First-principles data

SrLaGa2 [#11], (010) surface, film thickness 6.5 Å by HSE12s => work function 2.91 eV
NbS2 [#187], arsenic atom occupying a sulfur lattice site (site 3 of 4), on 1 of 24 sublattice sites by HSE06+D3(BJ) (remark: doubtful: the cells may differ in a second way, such as a distortion that only some of them made, so their differences needn't come from the stated change) => density of states within about 0.4 eV of the Fermi level 0.552 states/eV per atom
Sc2Ga3Al3N8 [#6], neutral vacant nitrogen site (next to 1 Al and 3 Sc), 32-atom host supercell by DFT-r2SCAN (remark: doubtful: two programs disagree under PBEsol) => net spin moment of the cell 0.999 μB
PdZn3 [#139], (100) surface, film thickness 3.7 Å by DFT-HSE06 (remark: doubtful: it includes the strain energy of another functional's geometry) => surface energy 1.24 J/m²
V2CdBr6 [C2/m] by r2SCAN+D3(BJ)-ATM (remark: not the ground state) => largest spin moment on one atom 2.709 μB
Ba2SeTe [#59] by evGW0@r2SCAN => calculated band gap 2.92 eV
ScNi4Au [#216] by DFT-r2SCAN => lattice constant a 6.755 Å [observed: a = 6.828 Å (MgSnCu4 type, X-ray powder diffraction)]
Hf3N2 [#167], (10-11) surface, film thickness 9.1 Å by MS-PBEl (remark: doubtful: it includes the strain energy of another functional's geometry) => surface energy 2.30 J/m²
FeIr2Pd [R-3m], (11-20) surface, 6.7 Å film by DFT-PBEsol => work function 4.77 eV
Nb4W3 [#166] by PBEsol+DMFT => largest lasting moment of a d shell in the paramagnet 0.085 μB, largest instantaneous moment of a d shell 1.716 μB, mass enhancement of the quasiparticles 1.062
Ti2FeCoSb2 [#122], (110) surface, film thickness 8.3 Å by GAM => net moment 0.16 μB per atom
Al8C3N4 [R-3m], B substituting for C (6-fold site), 11.1% B by DFT-r2SCAN => density of states within about 0.4 eV of the Fermi level 0.072 states/eV per atom
Cu7Au [#187] by DFT-r2SCAN => volume 12.4 Å³ per atom
Au2AgZn [P4/mmm], (110) surface, 4.2 Å film by r2SCAN+SOC (remark: doubtful) => density of states within about 0.2 eV of the Fermi level 0.245 states/eV per atom
In5AlN3As3 [Cm], Se substituting for As (site 2 of 3), 1 in 9 by DFT (LDA) => density of states within about 0.4 eV of the Fermi level 0.100 states/eV per atom
RuPd3Si2Ge2 [#6] by DFT (LDA) (remark: doubtful: it includes the strain energy of another functional's geometry) => energy of mixing from RuPd3Ge4 and RuPd3Si4 in the Pm structure 19.43 meV/atom